## CsKGeS3 (space group C2/m), neutral S vacancy
r²SCAN+rVV10 results
ΔM<sub>tot</sub> per vacancy: 0.00 μ_B

## La2Ni3IrGe4 (space group P4mm), neutral La vacancy
DFT-r2SCAN results
ΔM<sub>tot</sub> per vacancy: 0.00 μ_B

## bismuth diselenide (space group C2/m), neutral Se vacancy defect (v<sub>Se</sub>)
HSE06+D3 results
ΔM<sub>tot</sub> per vacancy: 0.00 μ_B

## rubidium tetratitanate (space group C2/m), neutral O vacancy defect (v<sub>O</sub>)
r²SCAN+U results
ΔM<sub>tot</sub> per vacancy: 2 μ_B

## Sc4TiN5 (space group I4/mmm), neutral N vacancy
DFT-r2SCAN results
ΔM<sub>tot</sub> per vacancy: 0.00 μ_B

## Ti<sub>7</sub>TaN<sub>8</sub> (space group Fm-3m), neutral N vacancy defect (v<sub>N</sub>)
DFT-PBEsol results
ΔM<sub>tot</sub> per vacancy: 0.00 μ_B

## wolframite-type nickel molybdate, neutral O vacancy defect (v<sub>O</sub>)
DFT-r2SCAN results
ΔM<sub>tot</sub> per vacancy: 0.07 μ_B

## Li2IrIn (space group F-43m), neutral In vacancy
DFT-PBEsol results
ΔM<sub>tot</sub> per vacancy: 0.00 μ_B

## Cd2GeTe4 (space group I-4), neutral Te vacancy
r²SCAN+rVV10 results
ΔM<sub>tot</sub> per vacancy: 0.00 μ_B

## thallium bismuth telluride (space group R-3m), neutral Te vacancy defect (v<sub>Te</sub>)
r²SCAN+rVV10 results
ΔM<sub>tot</sub> per vacancy: 0.00 μ_B

## GaGeSe (space group R-3m), neutral Se vacancy defect (v<sub>Se</sub>)
r²SCAN+rVV10 results
ΔM<sub>tot</sub> per vacancy: 0.00 μ_B

## MoTe6O6F30 (space group P-1), neutral Te vacancy
r²SCAN+rVV10 results
ΔM<sub>tot</sub> per vacancy: 0.00 μ_B

## Cu2ZnSiS4 (space group Pc), neutral Cu vacancy
DFT-r2SCAN results
ΔM<sub>tot</sub> per vacancy: 0.00 μ_B

## LiIrCu (space group C2/m), neutral Cu vacancy defect (v<sub>Cu</sub>)
DFT-r2SCAN results
ΔM<sub>tot</sub> per vacancy: 1.82 μ_B

## AgScTe<sub>2</sub> (space group P-42<sub>1</sub>m), neutral Ag vacancy defect (v<sub>Ag</sub>)
r²SCAN+rVV10 results
ΔM<sub>tot</sub> per vacancy: 0.00 μ_B

## Ge<sub>2</sub>Te<sub>3</sub> (space group P-31m), neutral Te vacancy defect (v<sub>Te</sub>)
r²SCAN+rVV10 results
ΔM<sub>tot</sub> per vacancy: 0.00 μ_B

## Lu4InN3 (space group P63/mmc), neutral N vacancy
DFT-r2SCAN results
ΔM<sub>tot</sub> per vacancy: 0.00 μ_B

## CuGaOS (space group P2<sub>1</sub>/c), neutral S vacancy defect (v<sub>S</sub>)
DFT-r2SCAN results
ΔM<sub>tot</sub> per vacancy: 0.00 μ_B

## Ca2Ge7O16 (space group P-4b2), neutral O vacancy
DFT-r2SCAN results
ΔM<sub>tot</sub> per vacancy: 0.00 μ_B

## YPtSi (space group Pnma), neutral Y vacancy defect (v<sub>Y</sub>)
DFT-r2SCAN results
ΔM<sub>tot</sub> per vacancy: 0.00 μ_B

## Hf<sub>2</sub>Ti<sub>2</sub>N<sub>3</sub> (space group C2/m), neutral N vacancy defect (v<sub>N</sub>)
DFT-r2SCAN results
ΔM<sub>tot</sub> per vacancy: 0.00 μ_B

## CdAlSbSe (space group R3m), neutral Se vacancy defect (v<sub>Se</sub>)
r²SCANh results
ΔM<sub>tot</sub> per vacancy: 0.00 μ_B

## Ag<sub>2</sub>ZrTe<sub>3</sub> (space group C2/m), neutral Ag vacancy defect (v<sub>Ag</sub>)
r²SCAN+rVV10 results
ΔM<sub>tot</sub> per vacancy: 0.00 μ_B

## La2AlN3 (space group C2/c), neutral N vacancy
DFT-r2SCAN results
ΔM<sub>tot</sub> per vacancy: 1 μ_B

## ZnMnSiO<sub>4</sub> (space group R-3), neutral O vacancy defect (v<sub>O</sub>)
r²SCAN+U results
ΔM<sub>tot</sub> per vacancy: 0.00 μ_B

## silver metasilicate (space group P2<sub>1</sub>2<sub>1</sub>2<sub>1</sub>), neutral O vacancy defect (v<sub>O</sub>)
r²SCAN+rVV10 results
ΔM<sub>tot</sub> per vacancy: 0.00 μ_B

## YRhSi (space group Pnma), neutral Y vacancy defect (v<sub>Y</sub>)
DFT-r2SCAN results
ΔM<sub>tot</sub> per vacancy: 0.00 μ_B

## sinoite (disilicon dinitride oxide), neutral N vacancy defect (v<sub>N</sub>)
DFT-r2SCAN results
ΔM<sub>tot</sub> per vacancy: 1 μ_B

## PdAl<sub>3</sub> (space group P2<sub>1</sub>/m), neutral Pd vacancy defect (v<sub>Pd</sub>)
DFT-r2SCAN results
ΔM<sub>tot</sub> per vacancy: 0.00 μ_B

## GeSiS3 (space group P21/c), neutral S vacancy
DFT-r2SCAN results
ΔM<sub>tot</sub> per vacancy: 0.00 μ_B

## Cu2O (space group Pn-3m), neutral O vacancy
DFT-r2SCAN results
ΔM<sub>tot</sub> per vacancy: 0.00 μ_B

## Ba<sub>3</sub>Zr<sub>2</sub>O<sub>7</sub> (space group I4/mmm), neutral O vacancy defect (v<sub>O</sub>)
DFT-r2SCAN results
ΔM<sub>tot</sub> per vacancy: 0.00 μ_B